## B substituting for Si at the C49-TiSi₂(021)/Si(110) interface, at a coverage of 1.19 × 10¹⁴ atoms cm⁻²
DFT-r2SCAN results
remark: the contact is strongly strained; an idealized interface; this method failed its lab check
energy relative to the main interface site (in place of Si, in the interior of Si): 0.88 eV
energy relative to the main interface site (in place of Si, in the fifth atomic layer of Si): 0.68 eV
energy relative to the main interface site (in place of Si, in the third atomic layer of Si): 0.37 eV
energy relative to the main interface site (in place of Si, in the second atomic layer of Si): 0.00 eV
energy relative to the main interface site (in place of Si, in the first atomic layer of Si): 0.15 eV
energy relative to the main interface site (in place of Si, in the fourth atomic layer of C49-TiSi2): 0.23 eV

## F4̄3m AlP (110)/Fd3̄m Si (110) heterointerface
r2SCAN+rVV10 results
valence offset (film less substrate): -1.09 eV
experiment: the interface of AlP with Si: valence band offset = 1.35 eV (Si's edge is the higher)

## ZnS (110)/WSi₂ interface
r2SCAN with HSE06 band edges results
remark: this method failed a lab check: a barrier's change between two contacts on one III–V crystal; this method failed a lab check: a barrier's change between two nitrides or other such compounds on Si or Ge
electron barrier: 1.47 eV
hole barrier: 1.88 eV

## Os(0001) on YF3(001) (β-YF3 structure)
r2SCAN+rVV10 results
remark: this method failed a lab check: a work of adhesion's change between two substrates
work of separation: 0.73 J/m²
work of adhesion (at most twice the metal's surface energy): 0.73 J/m²
contact angle: 143 degrees

## F4̄3m InP (110)/F4̄3m GaAs (110) heterointerface
r2SCAN+rVV10 with dielectric-dependent hybrid r2SCAN band edges results
valence offset (film less substrate): -0.36 eV

## film of P4₂/mnm IrO₂ (110) on Fd3̄m Ge (100)
r2SCAN+rVV10 results
remark: this method failed a lab check: work of separation
work of separation: 2.38 J/m²

## F4̄3m GaP (110)/I4̄2d ZnGeAs₂ (110) heterointerface
DFT-HSE06 results
remark: not checked against measurements
valence offset (film less substrate): -0.61 eV
conduction offset (film less substrate): 0.56 eV

## film of Pa3̄ PtP₂ (100) on C2/m Al₂O₃ (100)
r2SCAN+rVV10 results
work of separation: 0.44 J/m²
shortest distance across: 2.76 Å
interface dipole: -0.31 eV

## Zn_In at the TiN(001)/InP(001) interface, at a coverage of 1.43 × 10¹⁴ atoms cm⁻²
DFT-HSE06 results
remark: a nearly equal site gives another shift; the reference site may not be converged; an idealized interface; the same calculation in r2SCAN failed its lab check on Si and Ge
segregation energy (from the interior of InP): -0.73 eV

## film of Fd3̄m LuRh₂ (110) on P4̄m2 CdZnTe₂ (100) [zincblende (110)]
r2SCAN+rVV10 results
remark: this method failed a lab check: work of separation
work of separation: 1.89 J/m²

## Ca solute in Ru at 600 K
DFT-r2SCAN results
free energy of segregation to grain boundaries: -0.829 eV
segregation energy at the deepest site: -1.696 eV
volume added per dissolved atom: 8.000 Å³

## P4̄m2 AlInAs₂ (100) [zincblende (110)]/F4̄3m ZnTe (110) heterointerface
r2SCAN+rVV10 with HSE06 band edges results
remark: not checked against measurements
valence offset (film less substrate): -0.08 eV
conduction offset (film less substrate): -0.71 eV

## film of P2₁/m Nb₂Se₃ (101̄) on P4/mbm Nb₃Si₂ (100)
r2SCAN+rVV10 results
work of separation: 2.01 J/m²
shortest distance across: 2.53 Å
contact potential: 1.40 eV

## film of I4₁/a SrMoO₄ (101) on Fm3̄m Li₂O (111)
r2SCAN+rVV10 results
work of separation: 0.61 J/m²
shortest distance across: 1.96 Å
interface dipole: 0.29 eV

## film of P6/mmm YCo₅ (0001) on R3̄ MgTiO₃ (0001)
r2SCAN+rVV10 results
shortest distance across: 2.10 Å
interface dipole: 1.71 eV

## bilayer As2SO6
r2SCAN+rVV10 results
work of separation: 0.331 J/m²
shear stiffness: 25.8 GPa/nm
gap between the layers' outermost nuclei: 1.300 Å